Within DFT (r2SCAN), a (1 0 0)-oriented surface of tetragonal Fe3PtNi3 (I4mm) (3.8 Å slab) is found to have a mean nearest-neighbor separation of 2.378 Å and a smallest interatomic separation of 2.245 Å.

Within DFT (PBEsol), a (11-20)-oriented surface of hexagonal YMnC2 (P6_3/mmc) (5.0 Å slab) is found to have a mean nearest-neighbor separation of 1.825 Å, a film thickness measured between the outermost atomic centers of 3.522 Å and a smallest interatomic separation of 1.342 Å.

A (0001)-oriented surface of rhombohedral Mn2Fe4Ni (R-3m) (13.9 Å slab) was studied in DFT (PBEsol), where its mean nearest-neighbor separation equals 2.381 Å, its film thickness measured between the outermost atomic centers equals 12.00 Å and its smallest interatomic separation equals 2.352 Å.

Within DFT (PBEsol), a thin (100)-oriented layer of PdCu8 (~12 Å thick ({110} of the parent cubic lattice), outermost Cu replaced by Ag) is found to have a mean nearest-neighbor separation of 2.516 Å, a distance between the outermost atomic planes of 10.78 Å and a substituent–host NN distance in the slab of 2.626 Å.